a mean-field microkinetic model on rev-vdW-DF2 (worse than guessing on published processes) gives thermal ALD of Cu on Cu(111) from [Cu(iPr-amd)]2, then SiH4 (doses: 10 Pa for 2 s then 100 Pa for 10 s, with 5 s purges, iPr-amd: N,N'-diisopropylacetamidinate) (remark: this model missed its lab check; the precursor already loosens a ligand as it lands; the model has no sink for the precursor's carbon, so any that stays limits growth; unlimited, CVD-like growth from an endless supply of gas, with solid SiC favoured) a net Cu GPC at 400 °C of 21000 atoms/nm².